DFT results

[SevenNet-0+D3(BJ) (machine-learned potential)] monoclinic Ag2Si2O5 in No. 3 (remark: without LO-TO splitting): highest phonon wavenumber at q = 0 (without LO–TO splitting) = 1115 1/cm